Simulation summary

At the PBE+D3(BJ) level, SbAs7S12 (Pm) shows a mean distance from Sb to its 3 nearest neighbours of 2.597 Å and a mean distance from As to its 3 nearest neighbours of 2.396 Å. According to DFT (PBEsol), a (110) film of InN (about 11 Å thick, with Al for the outermost In) has an ionization energy of 5.29 eV. Experiment gives Al2O3 (C2/m) a band gap of 7.4 eV (θ). According to PBE+D4, theta-Al₂O₃ (C2/m) has a calculated widest gap near the Fermi level of 4.587 eV and a calculated gap between filled and empty levels of 4.587 eV. At the DFT (PBEsol) level, GaAlB3N5 (R3m) shows a calculated widest gap near the Fermi level of 2.266 eV and a calculated gap between filled and empty levels of 2.266 eV. According to DFT (PBE), a neutral tellurium vacancy (V_Te) in wurtzite ZnTe (36-atom supercell at +1% equibiaxial strain parallel to (0001), Zn-rich growth conditions) has a defect formation energy of 2.03 eV. At the r2SCAN meta-GGA level, a nickel dopant on a copper site (Ni_Cu) in Be₂Cu (Fd3̄m) (1 of 8 replaced) (remark: doubtful: it includes the strain energy of another functional's geometry) shows a substitution energy of -0.62 eV. According to DFT (PBEsol), the (100) surface of W2Ni (I4/mmm) (8.0 Å film) has a mean distance to the nearest neighbour of 2.555 Å, a distance between the film's outermost nuclei of 6.073 Å and a shortest distance between two atoms of 2.520 Å. At the WC level, the (001) surface plane of Co₂NiSi₆ (Immm) (slab thickness = 5.6 Å) shows a calculated band gap of 0.00 eV. At the DFT (PBEsol) level, the (112̄0) surface plane of ordered In₀.₅Ga₀.₅P (P3m1) (slab thickness = 4.0 Å) shows an ionization energy of 5.61 eV. According to DFT (PBE), a neutral oxygen interstitial (Oᵢ) in HgBa₂CuO₄ (P4/mmm) (32-atom supercell, referenced to the pure elements) (remark: doubtful: it includes the strain energy of another functional's geometry) has a defect formation energy of -0.55 eV. According to GFN1-xTB (tight binding), Al₃P₂As (Imm2) has a volume of 21.4 Å³/atom. At the PBE0@PBE level, CsCaBr₃ (P6₃/mmc) shows a calculated smallest direct gap of 6.393 eV. According to rev-vdW-DF2, a neutral Fe vacancy in FeI2 (P-3m1) (24-atom cell) has a mean outward shift of the defect site's first shell of neighbours of 0.008 Å and a largest shift of a host atom of 0.057 Å. According to r2SCAN meta-GGA, a neutral B interstitial in Ni2TlS2 (I4/mmm) (25-atom cell) has a density of states within about 0.4 eV of the Fermi level of 0.703 states/eV per atom. At the AM05 level, In₅GaSb₆ (Cm) shows a volume of 34.4 Å³/atom. According to HSE06 hybrid DFT, a neutral gallium-on-indium antisite (Ga_In) in a sheet of ordered In₀.₅Ga₀.₅S (calculated in a cell of 36 atoms) (remark: doubtful) has an electron affinity of 3.98 eV. At the DFT (PBEsol) level, the (110) surface of RuCuAl2 (Cmme) (4.3 Å film) shows a density of states within about 0.2 eV of the Fermi level of 0.516 states/eV per atom. According to DFT (PBE), a tungsten dopant on a molybdenum site (W_Mo) in MoAl₅ (R3̄c) (25% W substitution) has a lattice constant a of 4.947 Å, a lattice constant c of 26.32 Å, a mean distance from the doped site to its 12 nearest neighbours of 2.794 Å and a change in volume per atom of -0.043 %. At the PET-OMAD-S (machine-learned potential) level, the (110) surface plane of Ba₂LiOsO₆ (Fm3̄m) (slab thickness = 8.6 Å) shows a surface energy of 0.67 J/m2. According to DFT (PBE), the (111) surface plane of face-centered cubic Ru (slab thickness = 6.6 Å) has a surface energy of 2.26 J/m2. According to DFT (PBEsol), Cs2ZrI6 (Fm-3m) has a calculated band gap of 1.65 eV. At the DFT (PBE) level, N substituting for O (site 1 of 3) in BaSrTa2O6 (P4/mmm) (8.33% N) shows a density of states within about 0.4 eV of the Fermi level of 0.218 states/eV per atom. According to DFT (PBE), a neutral Te vacancy (next to 3 Ti) in TiSnS2Te2 (P3m1) (24-atom cell, from the pure elements) (remark: doubtful: it includes the strain energy of another functional's geometry) has a defect formation energy of 1.74 eV. At the rev-vdW-DF2 level, the (110) surface plane of PdAu (Pm3̄m) (slab thickness = 6.8 Å) (remark: doubtful) shows a density of states within about 0.2 eV of the Fermi level of 0.840 states/eV per atom. At the TPSS level, a tin dopant on a tungsten site (Sn_W) (next to 3 Ge and 7 Si) in W₂Mo₂Ge₃Si₅ (Amm2) (25% Sn substitution) shows a density of states within about 0.4 eV of the Fermi level of 0.354 states/eV per atom. According to HSE06 hybrid DFT, an aluminum dopant on a carbon site (Al_C) in CO₂ (P3₁21) (1 of 18 replaced) has a calculated widest gap near the Fermi level of 7.897 eV, a calculated gap between filled and empty levels of 0.417 eV, a net spin moment of the cell of 1 μB and a largest spin moment on one atom of 0.193 μB. At the DFT (PBE) level, the (100) surface of cubic GeTe (Fm-3m) (6.0 Å film) (remark: doubtful: the cells may differ in a second way, such as a distortion that only some of them made, so their differences needn't come from the stated change) shows an ionization energy of 4.23 eV. At the DFT (PBE) level, a (0001) film of TaMo₄ (film thickness ~14 Å, {111}-oriented with respect to the parent cubic axes, W in place of the outermost Mo) shows a density of states within about 0.2 eV of the Fermi level of 0.694 states/eV per atom. According to DFT (PBE), the (110) surface plane of B2 W₀.₅Mo₀.₅ (slab thickness = 13.3 Å) (remark: doubtful: it includes the strain energy of another functional's geometry) has a surface energy of 3.05 J/m2. At the PBE0@PBE level, a calcium dopant on a sodium site (Ca_Na) in elpasolite Cs₂NaLaCl₆ (Fm3̄m) (1 of 4 replaced) (remark: doubtful: differences from other cells or methods may come from unequal k-meshes, smearings or other settings) shows a net spin moment of the cell of 0.985 μB and a largest spin moment on one atom of 0.077 μB. According to DFT (PBEsol), a neutral Mg vacancy (site 2 of 2) in Mg3ZnO4 (R-3m) (32-atom cell) has a mean outward shift of the defect site's first shell of neighbours of 0.110 Å and a largest shift of a host atom of 0.110 Å. At the DFT (PBE) level, a neutral aluminum vacancy (V_Al) in D03 Cu₃Al (calculated in a cell of 32 atoms) shows a mean outward shift of the defect site's first shell of neighbours of -0.124 Å and a largest shift of a host atom of 0.124 Å.